bismuth manganese selenide BiMnSe3 (space group P21/m), (100) face, 12.0 Å slab / DFT-r2SCAN / net magnetization: 0.80 μB/atom
EuHg intermetallic (space group Pm-3m), (110) face, 10.7 Å slab / DFT-PBEsol / net magnetization: 3.55 μB/atom
FePt4Pd intermetallic (space group P4/mmm), (110) face, 5.8 Å slab / DFT-HSE06 / net magnetization: 0.79 μB/atom
RuCoNi2 intermetallic (space group P-6m2) / DFT-PBEsol / net magnetization: 0.66 μB/atom
CoPtPdNi intermetallic (space group I-4m2) / vdW-DF-cx / net magnetization: 0.80 μB/atom
PtNi3 intermetallic (space group R-3m), (11-20) face, 6.5 Å slab / DFT-PBEsol / net magnetization: 0.64 μB/atom
yttrium vanadium germanide YVGe (space group P4/nmm), (001) face, 7.6 Å slab / DFT-r2SCAN (remark: doubtful) / net magnetization: 0.02 μB/atom
magnesium yttrium selenide MgY2Se3, (001) surface slab, around 9 Å in thickness, indices relative to the ordered structure's axes, outermost Y exchanged for Dy / PBEsol+U / net magnetization: 1.49 μB/atom